Computed values

compound & space group & case & experiment & functional & remark & result \\
\hline
ScLuAl$_{2}$S$_{6}$ & P2$_{1}$/c & - & - & SCAN & - & volume per atom 19.9 Å3/atom \\
ZnZrI6 & R3 & +3% shear strain between [11-20] and [1-100] & - & PBE+D3(BJ) & - & conduction-band effective mass 0.65 mₑ \\
TiNb & R-3m & - & - & PBEsol & - & D(E) averaged from about 0.2 eV below to about 0.2 eV above E$_{F}$ 1.584 states/eV per atom; average v$_{F}$ 4.063 10⁵ m/s; structural energy difference relative to the P3m1 form 18.73 meV atom⁻¹ \\
HfSn2S5Se & P3m1 & - & - & r²SCAN+D3(BJ) & - & conduction-band effective mass 0.49 mₑ \\
Sn$_{2}$WCrS$_{8}$ & Pmm2 & - & - & LDA & doubtful: the cells may differ in a second way, such as a distortion that only some of them made, so their differences needn't come from the stated change & ΔH$_{f}$ -0.55 eV atom⁻¹ \\
Pb$_{2}$Zr$_{2}$N$_{3}$I$_{3}$ & Pmm2 & - & - & r2SCAN & - & calculated VBM–CBM gap 0.00 eV \\
Mg$_{5}$In & R32 & - & - & r2SCAN & - & D(E) averaged from about 0.2 eV below to about 0.2 eV above E$_{F}$ 0.382 states/eV per atom \\
TiAlN2 & P-4m2 & - & - & PBEsol & - & D(E) averaged from about 0.2 eV below to about 0.2 eV above E$_{F}$ 0.555 states/eV per atom; average v$_{F}$ 3.109 10⁵ m/s \\
ordered GaSe$_{0.5}$S$_{0.5}$ & Pmn2$_{1}$ & - & - & PBEsol & - & calculated density 4.923 g/cc; lattice constant a 3.740 Å; average Ga-site bond length (4 nearest neighbors) 2.428 Å \\
scheelite-type KO$_{4}$I & - & lattice fixed to that of KO$_{4}$Br & - & PW91 & - & directional harmonic mean hole mass ⟨1/m$_{h}$*⟩⁻¹ 5.545 mₑ \\
Si$_{6}$Ge$_{5}$Sn & P3m1 & - & - & revPBE & doubtful: the gap is so narrow that the bands may be inverted & directional harmonic mean hole mass ⟨1/m$_{h}$*⟩⁻¹ 0.156 mₑ \\
SnSi7 & Amm2 & -1% biaxial strain in the (001) plane & - & GFN1-xTB (tight binding) & - & strain energy 1.714 meV atom⁻¹; average in-plane stress (tensile positive) -1.206 GPa \\
ordered Hf$_{0.125}$Ti$_{0.875}$Si & Fmmm & biaxially strained by +2% in the (100) plane & - & r2SCAN & - & lattice constant a 7.229 Å; b lattice parameter 8.691 Å; unit-cell parameter c 15.44 Å; calculated density 5.054 g/cc; average nearest-neighbor distance 2.627 Å; d$_{min}$(Ti–first shell) 2.593 Å \\
DyTaO4 & P2/c & +2% biaxial strain in the (010) plane & - & revTPSS & - & calculated VBM–CBM gap 0.61 eV \\
TaNbO$_{5}$ & Pmc2$_{1}$ & - & - & MACE-MPA-0+D3(BJ) (machine-learned potential) & doubtful: it relaxed to a cell whose proportions differ from the given one's by over 8% & volume per atom 16.5 Å3/atom \\
MgZn$_{2}$O$_{3}$ & P-3m1 & under 3 GPa & - & rigid-ion Morse (force field) & - & volume per atom 9.1 Å3/atom \\
Li$_{2}$GeMoO$_{6}$ & R-3 & under 6 GPa & - & PET-OMAD-S (machine-learned potential) & - & volume per atom 9.2 Å3/atom \\
BAlNSb & R3m & under 4 GPa & - & LDA & doubtful & average v$_{F}$ 11.23 10⁵ m/s \\
zincochromite (ZnCr$_{2}$O$_{4}$) & - & biaxially strained by -2.4% in the (001) plane & - & MACE-MPA-0 (machine-learned potential) & not the ground state & lowest zone-center optical phonon frequency (negative if imaginary) 152.9 cm^-1 \\
SrTi2SnS6 & P4/mmm & at 6 GPa & - & PBEsol & - & D(E) averaged from about 0.2 eV below to about 0.2 eV above E$_{F}$ 0.282 states/eV per atom \\
cubic ScN & - & lattice fixed to that of HfN & - & PET-OMat-S (machine-learned potential) & - & Voigt–Reuss–Hill shear modulus 148.2 GPa; Hill-averaged Young's modulus 352.1 GPa; elastic stiffness coefficient c$_{11}$ 360.9 GPa; elastic stiffness coefficient c$_{12}$ 101.3 GPa; elastic stiffness coefficient c$_{44}$ 162.0 GPa; ν$_{VRH}$ 0.188 \\
TiAl & P4/nmm & -0.5% [100] uniaxial strain & unstrained TiAl (P4/mmm): density = 3.91 g/cm³ & r2SCAN & - & unit-cell parameter c 8.169 Å; calculated density 3.816 g/cc; average nearest-neighbor distance 2.817 Å; d$_{min}$(Al–first shell) 2.817 Å; longest Al bond length in the first coordination shell 2.839 Å; mean transverse normal strain 0.129 % \\
CuZnO$_{2}$ & R-3m & - & - & SevenNet-l3i5 (machine-learned potential) & - & ΔH$_{f}$ -0.79 eV atom⁻¹ \\
FeCoPtNi$_{5}$ & P4/mmm & +2.4% [110] uniaxial strain & - & PET-OMat-S (machine-learned potential) & - & strain energy 4.595 meV atom⁻¹; uniaxial stress (tension positive) 5.034 GPa \\